## V5W4 (No. 164)
r2SCAN meta-GGA results
electronic density of states near the Fermi level (within about 0.4 eV): 0.958 states/eV per atom

## Rb2Sb2Al2O7 (No. 164)
r2SCAN meta-GGA results
volume per atom: 18.1 Å³ per atom

## chalcopyrite-type zinc silicon phosphide
HSE06 hybrid DFT results
volume per atom: 19.1 Å³ per atom

## LaNi2GeSb (No. 129)
DFT (PBEsol) results
volume per atom: 18.1 Å³ per atom

## Hf2SnGeO8 (No. 12), neutral O monovacancy (next to 1 Ge and 2 Hf), 36-atom supercell
DD-r2SCANH results
computed widest gap in the density of states around EF: 3.800 eV
computed energy gap between occupied and unoccupied states: 3.800 eV

## Ca2Ni3O8 (No. 12), (110) face, 15.0 Å slab
DFT (PBEsol) results
ionization potential (IP): 5.15 eV

## CuO (P42/mmc), Pb substituting for Cu, 1 in 16
r2SCAN meta-GGA results
lattice constant c: 5.159 Å
mean dopant–neighbour distance over the 4 closest atoms: 2.411 Å
volumetric strain based on volume per atom: 4.591 %

## Ba2MoO4 (No. 139), (001) face, 13.5 Å slab
PBEsol+DMFT results
maximum long-time d-shell magnetic moment in the paramagnetic phase: 1.045 μ_B
highest instantaneous on-site magnetic moment of the d electrons: 1.917 μ_B
quasiparticle mass enhancement: 2.212